Computed values

[LC-ωPBE-D3(BJ)/SMD//B3LYP-D4] the aqueous cleavage of the Ga-N bond of Ga(OH)F(H2O)-NHGa(OH)2(H2O) (a cluster model of GaN) by HF with H3O⁺, 3 further explicit waters, etchant at 1 mol/L, its parts already together, a path on which the metal first binds the new group (remark: this method missed its lab check; includes the metal's uptake of water; the metal may hold too few waters; forms with a further bridge, which can be much lower, were left out): Gibbs energy change ΔG for forming the prereaction complex from the separated reactants at 25 °C = -32.4 kJ/mol, Gibbs energy with respect to the infinitely separated reactants of the intermediate with the bond intact and a new group other than water coordinated to the metal at 25 °C = -47.7 kJ/mol, Gibbs free energy ΔG at 25 °C of the second transition state, in which the Ga–N bond breaks and H is transferred, referenced to infinitely separated reactants = 31.7 kJ/mol, free energy of the product complex with respect to the isolated reactants at 25 °C = -78.0 kJ/mol
[r²SCAN-D4/SMD//B3LYP-D4] the aqueous cleavage of the Ge-Si bond of GeH2(SiH3)-SiH3 (a cluster model of SiGe) by OH⁻, no further explicit waters, etchant at 1 mol/L, direct path with no adduct (remark: this method missed its lab check; with so few waters the separated reactants lie too high, so the etchant seems too reactive): Gibbs energy change ΔG for forming the prereaction complex from the separated reactants at 25 °C = 14.5 kJ/mol, G_rel of the intermediate after bond scission and attachment of a new group to the center (25 °C, reference: separated reactants) = 47.6 kJ/mol, ΔG‡(TS2, H transfer) measured from the separated reactants at 25 °C = 58.9 kJ/mol, free energy of the product complex with respect to the isolated reactants at 25 °C = 10.8 kJ/mol
[ωB97M-V/C-PCM//B3LYP-D4] two-HF aqueous cleavage of the Si-N bond in the SiO_xN_y model cluster Si(OSiH₃)₃-NHSiH₃, 3 extra explicit H2O, [preassociated etchant] = 1 M, associative mechanism (remark: this method missed its lab check): Gibbs energy change ΔG for forming the prereaction complex from the separated reactants at 25 °C = 38.3 kJ/mol, first transition-state free energy referenced to the reactants at infinite separation (silicon–fluorine bond formation, 25 °C) = 52.8 kJ/mol, Gibbs energy of the addition intermediate at 25 °C measured from the isolated reactants = 8.5 kJ/mol, Gibbs energy at 25 °C of the second transition state, where the silicon–nitrogen bond breaks, referenced to infinitely separated reactants = 23.6 kJ/mol, free energy of the product complex with respect to the isolated reactants at 25 °C = -37.0 kJ/mol
[ωB97M-V/SMD//B3LYP-D4] Ge(GeH₃)₃-GeH₃ germanium cluster model with its Ge-Ge bond oxidized by H₂O₂ and F⁻ in aqueous solution, +3 explicit H2O, [preassociated etchant] = 1 M, one-step oxidation (remark: this method missed its lab check): Gibbs energy change ΔG for forming the prereaction complex from the separated reactants at 25 °C = 21.7 kJ/mol, Gibbs energy of the transition state relative to the separated reactants (2 Ge-O bonds form, Ge-Ge breaks, O-O breaks and H transfer, 25 °C) = 160.8 kJ/mol, free energy of the product complex with respect to the isolated reactants at 25 °C = -308.7 kJ/mol
[r²SCAN-D4/SMD//B3LYP-D4] cleavage of the Ga–N bond by aqueous HF₂⁻ in the Ga(OH)F(H₂O)-NHGa(OH)₂(H₂O) cluster model of GaN, 1 M etchant, 3 more waters treated explicitly, bond from the metal to the incoming group forms first (remark: this method missed its lab check; includes the metal's uptake of water; the metal may hold too few waters; forms with a further bridge, which can be much lower, were left out): Gibbs energy change ΔG for forming the prereaction complex from the separated reactants at 25 °C = -7.9 kJ/mol, first transition-state free energy referenced to the reactants at infinite separation (gallium–fluorine bond formation, 25 °C) = -0.4 kJ/mol, G(first intermediate) − G(separated reactants) at 25 °C (intermediate with the bond intact and a new non-water group on the metal) = -40.4 kJ/mol, relative free energy of TS2 at 25 °C (Ga-F bond formation, separated reactants taken as zero) = -15.5 kJ/mol, second-intermediate free energy referenced to the free reactants (bond not yet broken, entering group other than water bonded to the metal, 25 °C) = -46.5 kJ/mol, relative Gibbs energy of TS3 (Ga-N scission and H transfer, 25 °C, separated reactants = 0) = 19.1 kJ/mol
[LC-ωPBE-D3(BJ)/SMD//B3LYP-D4] the aqueous cleavage of the Sn-N bond of Sn(OH)3-NHSn(OH)3 (a cluster model of the oxidised surface of a nitride of Sn) by HF with H3O⁺, 3 further explicit waters, etchant at 1 mol/L, its parts already together, a path on which the metal first binds the new group (remark: this method missed its lab check; includes the metal's uptake of water; the metal may hold too few waters; forms with a further bridge, which can be much lower, were left out): Gibbs energy change ΔG for forming the prereaction complex from the separated reactants at 25 °C = -133.6 kJ/mol, Gibbs free energy ΔG at 25 °C of the second transition state, in which the Sn–N bond breaks and H is transferred, referenced to infinitely separated reactants = -78.0 kJ/mol, free energy of the product complex with respect to the isolated reactants at 25 °C = -194.5 kJ/mol
[ωB97M-V/SMD//B3LYP-D4] aqueous oxidation of the Si-Si bond of SiH-Si at a corner of a ten-atom cage cut from silicon and capped with H, as on a (111) face (a cluster model of silicon) by H2O2 with F⁻, 3 extra explicit H2O, preassociated etchant at 1 mol/L, multistep oxidation (remark: this method missed its lab check): Gibbs energy change ΔG for forming the prereaction complex from the separated reactants at 25 °C = 27.2 kJ/mol, ΔG‡(TS1) relative to separated reactants (Si–O formation + 2 H transfers, 25 °C) = 77.6 kJ/mol, ΔG (separated reactants → intermediate, bond uncleaved, T = 25 °C) = 71.5 kJ/mol, TS2 free energy at 25 °C referenced to infinitely separated reactants (Si-O bond making, Si-Si and O-O bond breaking, 4 H transfers) = 103.1 kJ/mol, free energy of the product complex with respect to the isolated reactants at 25 °C = -434.5 kJ/mol
[ωB97M-V/C-PCM//B3LYP-D4] the aqueous cleavage of the Si-O bond of Si(CH3)(OH)2-OH (a cluster model of a low-k organosilicate) by water (helped by H3PO4), 3 further explicit waters, etchant at 1 mol/L, associative path (remark: this method missed its lab check): Gibbs energy change ΔG for forming the prereaction complex from the separated reactants at 25 °C = 16.7 kJ/mol, Gibbs energy of the addition intermediate at 25 °C measured from the isolated reactants = 83.0 kJ/mol, relative Gibbs energy of TS2 at 25 °C (Si-O cleavage and 2 H transfers, separated reactants set to zero) = 89.7 kJ/mol, free energy of the product complex with respect to the isolated reactants at 25 °C = 23.9 kJ/mol
[LC-ωPBE-D3(BJ)/SMD//B3LYP-D4] aqueous-phase attack of H2O on the oxide of SiGe (modeled by the Ge(OH)₃-OSiH₃ cluster) with rupture of the Ge–O bond, associative route in pure H₂O, 6 explicit waters in addition to the reactants (remark: this method missed its lab check): Gibbs energy change ΔG for forming the prereaction complex from the separated reactants at 25 °C = 16.8 kJ/mol, Gibbs free energy of the first intermediate (adduct) relative to the separated reactants at 25 °C = 30.9 kJ/mol, ΔG of the second intermediate vs. separated reactants (adduct, 25 °C) = 39.8 kJ/mol, free energy of the H-transfer transition state TS3 relative to the isolated reactants at 25 °C = 47.1 kJ/mol, Gibbs free energy of the third intermediate (adduct) relative to the separated reactants at 25 °C = 42.7 kJ/mol, ΔG(TS4) vs. separated reactants (Ge–O cleavage, 25 °C) = 46.2 kJ/mol
[r²SCAN-D4/SMD//B3LYP-D4] the aqueous cleavage of the Si-O bond of Si(OH)3-OSi(CH3)3 (a cluster model of a silylated oxide or low-k film) by F⁻, 3 further explicit waters, etchant at 1 mol/L, associative path (remark: this method missed its lab check): Gibbs energy change ΔG for forming the prereaction complex from the separated reactants at 25 °C = 2.6 kJ/mol, first transition-state free energy referenced to the reactants at infinite separation (silicon–fluorine bond formation, 25 °C) = 47.9 kJ/mol, Gibbs energy of the addition intermediate at 25 °C measured from the isolated reactants = 33.6 kJ/mol, Gibbs energy at 25 °C of the second transition state, where the silicon–oxygen bond breaks, referenced to infinitely separated reactants = 63.7 kJ/mol, free energy of the product complex with respect to the isolated reactants at 25 °C = 27.6 kJ/mol
[ωB97M-V/SMD//B3LYP-D4] Ge–Ge scission by F⁻ in aqueous media (germanium modeled as the Ge(GeH₃)(OH)₂–GeH₃ cluster), explicit solvation by 6 further H2O, 1 mol dm⁻³ etchant, by an associative mechanism (remark: this method missed its lab check): Gibbs energy change ΔG for forming the prereaction complex from the separated reactants at 25 °C = 8.0 kJ/mol, first transition-state free energy referenced to the reactants at infinite separation (germanium–fluorine bond formation, 25 °C) = 36.8 kJ/mol, Gibbs free energy of the first intermediate (adduct) relative to the separated reactants at 25 °C = 31.9 kJ/mol, ΔG(TS2, Ge–Ge cleavage) vs. separated reactants at 25 °C = 100.2 kJ/mol, relative Gibbs energy ΔG of INT2 (bond cleaved, incoming group bound to the central atom, 25 °C, separated reactants as zero) = 85.8 kJ/mol, free energy of the H-transfer transition state TS3 relative to the isolated reactants at 25 °C = 105.7 kJ/mol
[ωB97M-V/C-PCM//B3LYP-D4] F⁻-assisted H₂O₂ oxidation of the Si–H bond in Si(SiH₃)F₂-H in water (Si cluster model), 3 extra explicit H2O, preassociated etchant at 1 mol/L, multistep oxidation (remark: this method missed its lab check): Gibbs energy change ΔG for forming the prereaction complex from the separated reactants at 25 °C = 13.6 kJ/mol, first transition-state free energy with respect to infinitely separated reactants (silicon–oxygen bond formation and hydrogen transfer, 25 °C) = 29.6 kJ/mol, Gibbs energy of the addition intermediate at 25 °C measured from the isolated reactants = 1.2 kJ/mol, Gibbs energy of the second transition state relative to the separated reactants (Si-F forms, H-O forms, Si-H breaks, O-O breaks and H transfer, 25 °C) = 60.7 kJ/mol, free energy of the product complex with respect to the isolated reactants at 25 °C = -476.9 kJ/mol
[ωB97M-V/C-PCM//B3LYP-D4] the aqueous cleavage of the Si-O bond of Si-OH at a corner of the cage Si4O6, whose other corners bear H (a cluster model of SiO2) by H3PO4, 3 further explicit waters, etchant at 1 mol/L, associative path (remark: this method missed its lab check): Gibbs energy change ΔG for forming the prereaction complex from the separated reactants at 25 °C = 7.2 kJ/mol, first transition-state free energy referenced to the reactants at infinite separation (silicon–oxygen bond formation, 25 °C) = 37.1 kJ/mol, Gibbs free energy of the first intermediate (adduct) relative to the separated reactants at 25 °C = 35.2 kJ/mol
[PBE0-D3(BJ)/SMD//B3LYP-D4] the aqueous cleavage of the Si-O bond of Si(OH)2F-OSiH3 (a cluster model of SiO2) by H3PO4, 2 further explicit waters, etchant at 1 mol/L, associative path (remark: this method missed its lab check): Gibbs energy change ΔG for forming the prereaction complex from the separated reactants at 25 °C = 5.5 kJ/mol, first transition-state free energy referenced to the reactants at infinite separation (silicon–oxygen bond formation, 25 °C) = 32.0 kJ/mol, Gibbs free energy of the first intermediate (adduct) relative to the separated reactants at 25 °C = 15.0 kJ/mol, ΔG‡(TS2, H transfer) measured from the separated reactants at 25 °C = 50.2 kJ/mol, ΔG of the second intermediate vs. separated reactants (adduct, 25 °C) = 51.9 kJ/mol, free energy of the product complex with respect to the isolated reactants at 25 °C = 23.4 kJ/mol
[PBE0-D3(BJ)/SMD//B3LYP-D4] the aqueous oxidation of the Si-C bond of Si(OH)F2-CH2SiH3 (a cluster model of SiC or SiCO) by HO2⁻, 3 further explicit waters, etchant at 1 mol/L, multistep oxidation (remark: this method missed its lab check): Gibbs energy change ΔG for forming the prereaction complex from the separated reactants at 25 °C = -26.1 kJ/mol, first transition-state free energy referenced to the reactants at infinite separation (silicon–oxygen bond formation, 25 °C) = 18.3 kJ/mol, Gibbs energy of the addition intermediate at 25 °C measured from the isolated reactants = -14.1 kJ/mol, Gibbs energy of the second transition state relative to the separated reactants (C-O forms, Si-C breaks and O-O breaks, 25 °C) = 72.4 kJ/mol, free energy of the product complex with respect to the isolated reactants at 25 °C = -333.7 kJ/mol
[LC-ωPBE-D3(BJ)/SMD//B3LYP-D4] the aqueous cleavage of the Si-H bond of Si(SiH3)3-H (a cluster model of silicon) by F⁻, 4 further explicit waters, etchant at 1 mol/L, associative path (remark: this method missed its lab check): Gibbs energy change ΔG for forming the prereaction complex from the separated reactants at 25 °C = 29.7 kJ/mol, first transition-state free energy referenced to the reactants at infinite separation (silicon–fluorine bond formation, 25 °C) = 68.1 kJ/mol, Gibbs energy of the addition intermediate at 25 °C measured from the isolated reactants = 62.8 kJ/mol, ΔG(TS2, Si–H cleavage + H transfer) vs. separated reactants at 25 °C = 125.1 kJ/mol, free energy of the product complex with respect to the isolated reactants at 25 °C = 12.4 kJ/mol